r2SCAN predicts that layered LiTiO2 has a ΔE_f of -2.84 eV per atom.

Boltzmann equation in r2SCAN+U predicts that Cs2Ni2W3O12 (cesium nickel tungsten oxide) in #198 (temperature: 200) has an average frequency-normalised phonon broadening at 200 K from r2SCAN+U Boltzmann transport calculations of 3.80 % and a κ_C/(κ_P + κ_C) at T = 200 K (r2SCAN+U phonon BTE) of 46.56 %.

an optimally tuned hybrid (PBE-based) gives Cs4Te3SeS2 in P1 an optimally tuned α_SR of 34.1 % and a position variance ⟨r²⟩ − ⟨r⟩² of the tuning Wannier function of 5.12 Å².

r2SCAN predicts that NiAlSi in F-43m has a shear modulus of 70 GPa and a modulus of elasticity in tension of 181 GPa.

HSE06 with spin-orbit coupling predicts that YAl3(BO3)3(OH)3 in #9 has a computed band gap E_g of 7.43 eV.

r2SCAN gives CuGaTeS in #9 a ΔE_f of -0.49 eV per atom.

r2SCAN+rVV10 predicts that Ba3Ge in Cmcm has a bulk elastic modulus of 15 GPa.

AMSET without the carriers' screening of phonons (r2SCAN's bands fitted to HSE06's, with spin-orbit coupling) predicts that Cd2AuGaTe4 (cadmium gold gallium telluride) in #121 (temperature: 300, bands: hse06, carriers: electrons, doping: 19) has a thermoelectric power from AMSET for 10¹⁹ electrons/cm³ at 300 K of -55 μV K⁻¹, a maximum n-type power factor at 300 K (AMSET) of 4.5 μW/(cm K²), an AMSET-calculated best-axis power factor (PF) at 300 K, maximized over electron concentration of 4.5 μW/(cm K²), an n-type power factor anisotropy at 300 K (AMSET, best-axis peak over worst-axis value at the same doping) of 1.0 and a peak n-type ZT at 300 K with an assumed lattice thermal conductivity of 0.12.